Crystal  Space group  Case  Method  Remark  ΔE_f [eV]
ScMg7  Fm-3m  neutral interstitial magnesium, 64-atom cell, Sc-rich  LDA  doubtful: it includes the strain energy of another functional's geometry  1.23
NaGaGeO4  I-4  neutral O interstitial, 35-atom cell, from the pure elements  r²SCAN  -  1.61
Al2Ir2Fe2MnTi  P-4m2  neutral vacancy on the titanium sublattice, 32-atom cell, from the pure elements  PBEsol  doubtful  4.03
ZnTiNb2O8  P2  neutral Nb vacancy (4-fold site), 24-atom cell, from the pure elements  r²SCAN+rVV10  -  17.01
Sr2Zn2Sb2O  P63/mmc  neutral Sr vacancy (3-fold site), 42-atom cell, from the pure elements  r²SCAN  -  5.00
FeK2O6I  Fm-3m  neutral vacancy on the oxygen sublattice, 40-atom cell, from the pure elements  PBEsol  not the ground state  0.78
RuTaB  Pmma  neutral vacancy on the ruthenium sublattice (3-fold site), 36-atom cell, from the pure elements  r²SCAN  -  2.48
Ti2B3  Cmcm  neutral vacancy on the boron sublattice (site 1 of 3), 50-atom cell, B-rich  PBEsol  -  3.71
ordered CdSe0.25Te0.75  P-4m2  neutral vacancy on the selenium sublattice, 32-atom cell, from the pure elements  r²SCAN  doubtful: it includes the strain energy of another functional's geometry  2.77
ZnCu2Zr  Fm-3m  neutral vacancy on the copper sublattice, 32-atom cell, from the pure elements  r²SCAN  -  0.86
AlAg  I4mm  neutral vacancy on the silver sublattice (site 4 of 4), 24-atom cell, Al-rich  mBEEF  doubtful: it includes the strain energy of another functional's geometry  0.54
NbTa6N7  Amm2  neutral vacancy on the nitrogen sublattice (site 4 of 4), 28-atom cell, from the pure elements  r²SCAN+SOC  -  5.07
Zr8C4O  P-4m2  neutral C vacancy (site 3 of 3), 26-atom cell, from the pure elements  r²SCAN  -  2.76
Pd8AuSn6  R-3  neutral Sn vacancy, 30-atom cell, from the pure elements  LDA  doubtful: it includes the strain energy of another functional's geometry  2.98
AlMn3B4  Pmmm  neutral vacancy on the aluminum sublattice, 32-atom cell, from the pure elements  HSE06  doubtful: it includes the strain energy of another functional's geometry  1.57
Cd3ZnSe4  P-43m  neutral Zn-on-Cd antisite, 32-atom cell, from the pure elements  PBEsol  -  -0.15
Sc2ZrGaN  P4/mmm  neutral Sc interstitial, 40-atom cell, from the pure elements  r²SCAN  -  4.65
Al5Ga2BAs8  Fmm2  neutral vacancy on the gallium sublattice, 32-atom cell, from the pure elements  PBEsol  doubtful  3.15
Bi2AuY  C2/m  neutral vacancy on the bismuth sublattice (12-fold site), 32-atom cell, from the pure elements  LDA  doubtful: it includes the strain energy of another functional's geometry  1.08
TlAuSb  Pna21  neutral vacancy on the gold sublattice (site 2 of 2), 24-atom cell, from the pure elements  HSE06  doubtful: it includes the strain energy of another functional's geometry  0.73
Hg3BeTe4  P-43m  neutral vacancy on the beryllium sublattice, 32-atom cell, from the pure elements  PET-OMat-S (machine-learned potential)  -  1.15
Ga2Mn2YC  P4/mmm  neutral vacancy on the carbon sublattice, 24-atom cell, from the pure elements  PBEsol  -  1.32
W2Ta3N5  P-6m2  neutral vacancy on the nitrogen sublattice (site 3 of 3), 40-atom cell, from the pure elements  PET-OMAD-S (machine-learned potential)  -  3.68
InAlAsSb  Pmn21  neutral As-on-Al antisite, 32-atom cell, from the pure elements  MACE-MPA-0 (machine-learned potential)  -  1.33
Al2B5N7  Cm  neutral vacancy on the nitrogen sublattice (site 1 of 4), 70-atom cell, from the pure elements  HSE06  doubtful: it includes the strain energy of another functional's geometry  4.70
Al2LaBaO6  Fm-3m  neutral vacancy on the lanthanum sublattice, 40-atom cell, from the pure elements  r²SCAN+D3(BJ)-ATM  -  13.88
HgZn3S3Te  R3m  neutral Zn vacancy (site 2 of 3), 32-atom cell, from the pure elements  PBEsol  doubtful  1.27
Rb2NaRuF6  Fm-3m  neutral F interstitial, 30-atom cell, from the pure elements  LDA  doubtful: it includes the strain energy of another functional's geometry  -2.07
ordered In0.25Al0.75P0.625As0.375  P3m1  neutral vacancy on the phosphorus sublattice (site 3 of 5), 48-atom cell, from the pure elements  r²SCAN+rVV10  doubtful  2.87
Ir4YCa  F-43m  neutral hydrogen interstitial defect, 24-atom cell, from the pure elements  r²SCAN  -  0.24
TiHf4CN4  I4/m  neutral titanium on the hafnium site, 30-atom cell, from the pure elements  SevenNet-0 (machine-learned potential)  -  0.07
AlGaSe3  -  neutral aluminum on the gallium site in a sheet, 60-atom cell, from the pure elements  PBEsol  -  -0.62